Computed values

Task: estimate the DFT (r2SCAN) result for a Zn atom (with a share of the trapped electrons; neighbours O at 1.95, 2.00 and 2.14 Å; nearest metal Zn at 2.48 Å; 3.54 Å from the defect) at interstitial H (charge -1; as a hydroxyl; nearest metals Zn at 2.3 Å, In at 2.4 Å, Zn at 2.4 Å, Zn at 2.5 Å and Zn at 2.8 Å) in amorphous InGaZnO4 (remark: a learned potential made the glass; it may ionize in a larger cell; metals trap two of the electrons, and in HSE06 such forms are almost never as stable as charge +1; includes a lasting rearrangement of the glass).
Answer: increase in s-electron count within the atomic sphere relative to the same atom without the defect 0.10

Q: What does r2SCAN+rVV10 give for a T-phase (P42/nmc) HfO$_{2}$ (100) film with 8 layers of metal ions and vacuum on both sides (orientation given for a 3.6 × 3.6 × 5.2 Å bulk cell, each surface carrying 3 adsorbed HCl per 37 Å²) (remark: not checked against measurements; rough, as the bare film leaves this phase)?
A: The total-energy change on adsorption per HCl added to the pristine slab (negative if stabilizing) is -1.484 eV.

Q: What does DFT (r2SCAN) give for a Zn atom (bonded to 4 O; 2.91 Å from the defect) at interstitial H (charge -1; as a hydroxyl; nearest metals In at 2.6 Å, In at 2.7 Å, In at 2.7 Å, Zn at 2.9 Å and Zn at 3.1 Å) in a-InZnO (In:Zn = 1:1) (remark: not checked against measurements; a learned potential made the glass; metals trap two of the electrons, and in HSE06 such forms are almost never as stable as charge +1; includes a lasting rearrangement of the glass; without the cell's charged background, about 0.2 eV higher per unit of positive charge; with the core hole its sign may differ)?
A: The Zn 1s BE shift (initial state only) vs. mean Zn BE of the defect-free film is -0.08 eV and the defect-induced initial-state shift in the Zn 1s binding energy of the same atom is 0.07 eV.

Q: What does transition-state theory on HSE06-D3(BJ)//r2SCAN+rVV10 give for MoO2Cl2 adsorbed on a full inhibitor layer of (dimethylamino)trimethylsilane (bound by SiMe3(NMe2) + H* → SiC3H9* + C2H7N; 2.7 per nm²) on amorphous Al2O3 with 7.2 OH per nm² (1.11 nm² cell, gas at 10 Pa) (remark: not checked against measurements; one patch of a glass that a learned potential made; the slab has a lower form; with estimated vibrations)?
A: The log10 of the fractional coverage of physisorbed or chemisorbed intact molecules in equilibrium with the gas at 400 °C, not counting reactions is -7.0.

Q: What does PBE0-D4//rev-vdW-DF2 give for the sublimation of solid CdCl$_{2}$ to gaseous CdCl$_{2}$ (layered structure, space group R-3m, 1 formula unit per primitive cell) (remark: the same calculation in rev-vdW-DF2 missed its lab check on differences between like compounds)?
A: The static sublimation energy without vibrational contributions is 177.8 kJ/mol, the enthalpy of sublimation at 298 K is 174.3 kJ/mol and the D4 London dispersion contribution to the sublimation energy (no vibrations) is 59.5 kJ/mol.

Task: estimate the DFT (r2SCAN) result for the point defect $\mathrm{Sc_{Al}}$ in wurtzite AlN (No. 186) (neutral charge state).
Answer: on-site force constant of Sc along the softest direction 18.8 eV/Å², intermediate principal value of the onsite force-constant tensor Φ$_{ii}$ of the scandium atom 24.4 eV/Å² and on-site force constant of Sc along the stiffest direction 24.4 eV/Å²

Q: What does r2SCAN on r2SCAN+rVV10 geometries give for an O atom (in C5O5W; bonded to C; O-C 1.15 Å; one of 3 alike) of reacted W(CO)6 (split into C5O5W (on Mo and O) and CO (on Mo)) on Mo(110)-(2×1) with 0.5 ML of O in threefold hollow sites (areal coverage of 0.89 per square nanometer) (remark: other products may be lower)?
A: The net Bader charge of the oxygen atom in the ground state is -1.14 e, the Q$_{Bader}$ of O (final state, incl. core-hole charge) is -0.73 e, the Bader electrons gained by the adsorbate upon core-hole creation (overestimates the charge transfer) is 0.69 and the spread of the O 1s initial-state shifts across like atoms (highest minus lowest) is 0.48 eV.

Task: estimate the hybrid DFT (HSE06) result for oxygen vacancy (V_O) close to the interface between amorphous Al$_{2}$O$_{3}$ and amorphous SiO$_{2}$ (z = 2.1 Å into a-Al$_{2}$O$_{3}$ (z = 0 at interface 2), bonding neighbors: 3 Al) (remark: one site in one model; a metastable level; the glass itself may hold the carrier; this method missed its lab check; includes rebonding).
Answer: vertical CTL (-1 → -2) referenced to the VBM of a-Al$_{2}$O$_{3}$ 6.24 eV, E$_{relax}$ after vertical transition (-1 → -2) 1.09 eV, vertical CTL (-2 → -1) referenced to the VBM of a-Al$_{2}$O$_{3}$ 3.86 eV, E$_{relax}$ after vertical transition (-2 → -1) 1.30 eV and configuration-coordinate difference ΔQ between the -1 and -2 charge states 4.1 amu^½ Å

Q: What does ωB97M-V//ωB97X-D3(BJ) give for the reactant complex of the gas-phase reaction Ti(N(CH3)2)4 + C6H5OH → Ti(OC6H5)(N(CH3)2)3 + HN(CH3)2 (singlet; second reactant: a molecular model of a phenolic hydroxyl; surface modeled: an oxidised carbon mask, or a resist) (remark: not checked against measurements)?
A: The enthalpy change from the free reactants at 298 K is -39.3 kJ/mol.

Q: What does r2SCAN + dilute-defect thermodynamics give for Rh on Si's site in RhSi (Pnma) (remark: not checked against measurements)?
A: The apparent activation energy of defect formation at 300 °C in the perfectly stoichiometric compound is 3.23 eV, the apparent defect formation energy at 300 °C, 0.2 at.% excess Rh is 0.00 eV and the apparent defect formation energy at 300 °C, 0.2 at.% excess Si is 6.21 eV.

Q: What does ωB97M-V//ωB97X-D3(BJ) give for the electron-induced fragmentation of gas-phase MoCl into Cl⁺, a neutral molybdenum atom and 2 outgoing electrons (remark: not checked against measurements)?
A: The thermochemical threshold at 0 K is 16.83 eV.

Task: estimate the PBEsol on r2SCAN geometries result for Re_W substitutional defect in amorphous W$_{2}$N (unweighted average over sites) (remark: not checked against measurements; a learned potential made the glass; sites were chosen for an easy hop of the host's atom).
Answer: E$_{bind}$ to an adjacent W vacancy (> 0 for attraction) 0.06 eV, hopping barrier to a neighbouring vacant W site 1.86 eV and ΔQ relative to W self-diffusion (ΔE$_{m}$ − E$_{b}$, vacancy mechanism, E$_{b}$ > 0 for attraction) 0.22 eV

Task: estimate the ωB97X-D3(BJ) result for gaseous YBr2⁻ (singlet, anion of: yttrium dibromide).
Answer: charge on the Y atom from Hirshfeld population analysis (HPA) -0.14 e and q$_{Hirshfeld}$ per Br atom -0.43 e

Q: What does DFT (PBEsol) give for the band of the N-C stretch of CH2 bonded to C and N (mixed with the N-C stretch of CH3 bonded to N; skeletal bend at Si bonded to N and three Si; one mode per cell) at the reacting site after the step Si-H* + Hf(NEtMe)4 → Si-NEtMe* + HfH(NEtMe)3 on dimerized Si(100) slab (2×1 reconstruction, one terminal H per dimer atom) (cell covering 1.2 square nanometres) (remark: not checked against measurements; the product may have lower forms; rough, from few k-points)?
A: The in-plane IR intensity per cell (x + y) is 160 km/mol.

Q: What does r2SCAN+rVV10 give for wurtzite AlN with 4.17% Cr on the cation sublattice (fully relaxed, single Al$_{46}$Cr$_{2}$N$_{48}$ SQS, single domain)?
A: The clamped-ion piezoelectric coefficient e33 is -0.43 C m⁻², the e33^int is 2.06 C m⁻² and the unrelaxed-ion elastic constant C33 is 462 GPa.

Q: What does r2SCAN on HSE06 geometries give for the point defect $\mathrm{Ti_{Si}}$ in beta-Si$_{3}$N$_{4}$ (charge -1, spin 1/2, about Cs symmetry, nucleus: Si with 4 N at 1.73 to 1.74 Å, 4.58 Å from the atom with the most spin) (remark: the isotropic part lacks core polarization)?
A: The isotropic part of the ²⁹Si hyperfine tensor is -12.3 MHz and the anisotropic HF interaction constant b for ²⁹Si (defined by A∥ = a + 2b) is -0.74 MHz.

Q: What does scalar-relativistic PBE0 give for a free pair of neutral scandium and iridium atoms (lowest electronic state found, relative to the separated-atom limit) (remark: not checked against measurements; lacks spin-orbit coupling, which matters here)?
A: The E$_{int}$ at R = 1 Å is 133.3 eV, the E$_{int}$ at R = 1.1 Å is 79.22 eV, the E$_{int}$ at R = 1.2 Å is 45.92 eV, the E$_{int}$ at R = 1.3 Å is 25.18 eV, the E$_{int}$ at R = 1.4 Å is 12.35 eV and the E$_{int}$ at R = 1.5 Å is 4.557 eV.

Task: estimate the r2SCAN on HSE06 geometries result for Al on Si's site next to interstitial H in α-quartz SiO2 (P3221) (charge +1, spin 1/2, about C1 symmetry, nucleus: O with 1 Si at 1.61 Å and 1 Al at 1.69 Å, 2.65 Å from the atom with the most spin) (remark: HSE06, which gave the structure, may spread the hole too far; in a test radical the isotropic part was over 25% off the all-electron value).
Answer: ¹⁷O A$_{iso}$ -24.0 MHz and ¹⁷O axial hyperfine parameter b with A∥ = a + 2b -36.4 MHz

Task: estimate the r2SCAN+rVV10 result for the reaction Be (adatom) + Al (top layer) → Be (top layer) + Al (adatom) (an adatom's exchange into the top layer) on clean AlN (11$\bar{2}$0) facet (cell cross-section 1.07 nm² parallel to the surface).
Answer: ΔZPE‡ -0.03 eV and ZPE(final state) − ZPE(initial state) 0.01 eV

Q: What does r2SCAN with HSE06 band edges give for the point defect $\mathrm{Cl_{i}}$ in cubic AlAs (atoms exchanged with reservoirs of the pure elements) (remark: a lower state may be missing; not checked against measurements)?
A: The defect formation energy E^f for a mid-gap Fermi level is 1.42 eV and the stable charge state q at midgap E$_{F}$ is 1 e.

Task: estimate the r2SCAN+rVV10 result for the reaction Mo(MeCp)(CO)2(NO) → Mo(MeCp)(CO)(NO)* + CO* (Mo(MeCp)(CO)2(NO) = dicarbonyl(methylcyclopentadienyl)(nitrosyl)molybdenum) on Co (0001), bare (cell footprint 0.84 nm²) (remark: not checked against measurements).
Answer: reaction energy from the separated reactants to the adsorbed products -3.53 eV

Q: What does r2SCAN+rVV10 give for the reaction BH2* → BH* + H* (decomposition of an adsorbed fragment; the group's H moves to a surface Si atom that is three or more bonds from its site, and its B atom bonds to a surface Si atom that is two bonds from its site) at the two atoms of one dimer (Si-BH2 and Ge-H) on otherwise adsorbate-free Si(001)-(2×1) (cell cross-section 2.36 nm² parallel to the surface) (remark: the starting surface may have a lower form)?
A: The H-Si internuclear distance across the new bond in the optimized product structure is 1.49 Å and the B-Si internuclear distance across the new bond in the optimized product structure is 2.00 Å.

Q: What does PBE0-D3(BJ)//ωB97X-D3(BJ) give for the gas-phase reaction Si(CH3)3(NHSi(CH3)3) + Si(NH2)(OSiH3)3 → Si(CH3)3(NHSi(OSiH3)3) + Si(CH3)3(NH2) (second reactant: a molecular model of an amino group on oxide; surface modeled: silicon oxynitride) (remark: not checked against measurements)?
A: The enthalpy of reaction at 298 K is -7.1 kJ/mol.

Task: estimate the PBEsol ΔSCF on r2SCAN+rVV10 geometries result for a C atom (in C8H24N4Ta; bonded to 3 H and N; C-N 1.47 Å; one of 6 alike) of reacted Ta(NMe2)5 (split into C8H24N4Ta (on W) and C2H6N (on W)) on bare W(110) (coverage 0.88 per nm²) (remark: its lab check passed, but had no case like this; other products may be lower).
Answer: C 1s core-level binding energy relative to E$_{F}$ (calibrated against one experimental peak) 285.27 eV

Task: estimate the ωB97M-V//r2SCAN+rVV10 result for the etch reaction YF3(s) + CH3OH(g) → YF2(OCH3)(g) + HF(g) of YF$_{3}$ (bulk) (Pnma) (remark: only r2SCAN+rVV10 has a lab check's verdict).
Answer: overall reaction energy, normalised to the number of atoms removed 5.36 eV

Task: estimate the ωB97M-V/C-PCM//B3LYP-D4 result for the aqueous cleavage of the Si-Ge bond of Si(OSiH3)2(GeH3)-GeH3 (a cluster model of SiGe under its native oxide) by F⁻ (with 3 extra explicit water molecules and 1 M etchant, via an associative route) (remark: this method missed its lab check; in ωB97M-V/SMD it lies below a neighboring minimum, so is no barrier from that side).
Answer: Gibbs free energy change at 25 °C from the separated reactants to transition state 1 (Si-F bond-forming step) 28.2 kJ/mol, ΔG(TS3, Si–O formation) vs. separated reactants at 25 °C 24.1 kJ/mol and Gibbs free energy of the fourth transition state (H transfer) relative to the separated reactants at 25 °C 23.5 kJ/mol

Task: estimate the DFT (r2SCAN) result for an O atom (bonded to 3 In and 1 Zn; 3.24 Å from the defect) at an O vacancy holding one H (charge +1; as H on metal; the missing O was bonded to 3 In and 1 Zn; nearest metals Zn at 1.8 Å, In at 2.1 Å, In at 2.3 Å, In at 2.6 Å and In at 3.4 Å) in a-InZnO (In:Zn = 2:1) (remark: such values missed their lab check; a learned potential made the glass).
Answer: ¹⁷O quadrupole coupling constant (C_Q) 3.28 MHz and quadrupole asymmetry parameter η 0.74

Q: What does ωB97M-V//ωB97X-D3(BJ) give for the splitting of a free CH$_{2}$SiH$_{3}$ molecule into neutral SiH$_{2}$CH$_{2}$ and H fragments (parent molecule: silylmethyl radical) (remark: not checked against measurements)?
A: The bond dissociation energy D_0 is 2.38 eV.

Task: estimate the HSE06 on r2SCAN+rVV10 geometries result for a free-standing (010) film of 6 cation layers cut from monoclinic (P21/c) Hf0.5Zr0.5O2 (Hf and Zr in alternate planes, with 1 H2O taken up on each face per 27 Å² cell) (remark: not checked against measurements; sensitive to the arrangement of H; the k-mesh can miss a band edge).
Answer: ionisation potential referenced to the higher of the two faces' vacuum levels 7.85 eV, E$_{vac}$ − E$_{VBM}$ at the surface with the lower E$_{vac}$ 7.62 eV, electron affinity referenced to the higher of the slab's two vacuum levels 2.31 eV, lower-vacuum-level-side electron affinity 2.08 eV and calculated band gap (counting any surface states) 5.5 eV

Task: estimate the hybrid DFT (HSE06) result for wurtzite GaN with 50% Lu on the cation sublattice (no applied stress, one SQS realization with cell contents Ga$_{24}$Lu$_{24}$N$_{48}$) (remark: not checked against measurements).
Answer: √(C$_{33}$^D/ρ) 5.05 km/s

Q: What does r2SCAN-D4//ωB97X-D3(BJ) give for the prereaction complex for HN(CH$_{3}$)$_{2}$(g) + Si(O)(OSiH$_{3}$)$_{3}$(g) → CH$_{3}$NHCH$_{2}$(g) + Si(OH)(OSiH$_{3}$)$_{3}$(g) (doublet; second reactant: a molecular model of a non-bridging oxygen, which is an Si-O radical; surface modeled: silica) (remark: not checked against measurements)?
A: The enthalpy change from the free reactants at 298 K is -96.5 kJ/mol.

Task: estimate the rev-vdW-DF2 result for the bond scission of adsorbed CCO that gives C2* and O* on rhodium (211) (remark: this method missed its lab check).
Answer: activation energy from the adsorbed reactant 1.83 eV